DFT results

Q: What does rev-vdW-DF2 give for the band of the antisymmetric B-H stretch of BH2 bonded to Ge and Si (one mode per cell) at the reacting site after the step BH3(g) + H* → BH2* + H2(g) (at a surface Ge atom next to Si) on Si(001)(2×1)-H (slab model with a cell area of 2.4 nm²) (remark: not checked against measurements; the product may have lower forms)?
A: The infrared intensity per cell for polarization perpendicular to the surface is 6.0 km/mol.

Q: What does GGA-PBEsol give for the band of the C-C stretch of CH bonded to two C and Ru (the higher in wavenumber of 2 such; 2 modes per cell) at the reacting site after the step O-H* + RuCp2 → O-Ru(C5H5)* + CpH on alpha-cristobalite SiO<sub>2</sub> (101) surface carrying 4.9 × 10¹⁴ single silanols/cm² (slab model with a cell area of 1.6 nm²) (remark: not checked against measurements; the product may have lower forms)?
A: The infrared intensity per cell for polarization perpendicular to the surface is 0.4 km/mol.

Task: estimate the GGA-PBEsol result for the band of the bend of GeH bonded to two Ge (mixed with the bend of H bonded to two Ge; the lower in wavenumber of 2 such; one mode per cell) at the reacting site after the step H* + H* → H2(g) (with both atoms from the first of two neighbouring top atoms that aren't dimerised (GeH-H and GeH-H); each site atom also has an outer H) on Ge(001)(2×1)-H (slab model with a cell area of 2.6 nm²) (remark: not checked against measurements; the product may have lower forms; rough, from few k-points).
Answer: per-cell infrared absorption intensity summed over x and y in the surface plane 130 km/mol

Q: What does r2SCAN+rVV10 give for the band of the symmetric N-H stretch of hydrogen-bonded NH2 bonded to Si (one mode per cell) at the reacting site before the step N-MoF5* + NH3 → N-MoF4(NH2)* + HF (earlier: MoF6 binds at N-H and loses F as HF; one surface proton had also moved) on β-Si<sub>3</sub>N<sub>4</sub>(0001) with surface densities of 6.0 nm⁻² for NH<sub>2</sub> and 6.0 nm⁻² for NH (slab model with a cell area of 1.5 nm²) (remark: not checked against measurements)?
A: The infrared intensity per cell for polarization perpendicular to the surface is 3.3 km/mol.

Task: estimate the rev-vdW-DF2 result for the band of the Hf-Cl stretch of Cl bonded to Hf (one mode per cell) at the reacting site after the step HfCl4 → HfCl3* + Cl* on adsorbate-free monoclinic HfO<sub>2</sub>(-111) (slab model with a cell area of 1.3 nm²) (remark: not checked against measurements; the product may have lower forms).
Answer: infrared intensity per cell for polarization perpendicular to the surface 30 km/mol